Computed values

Task: estimate the r2SCAN result for ThSi2-type BaGe2 (space group I41/amd).
Answer: shear modulus of elasticity 22 GPa and elastic modulus (E) 58 GPa

Task: estimate the r²SCAN+rVV10 result for Ba2Ga2GeP2N8 (space group Pmn21).
Answer: shear modulus of elasticity 77 GPa and elastic modulus (E) 197 GPa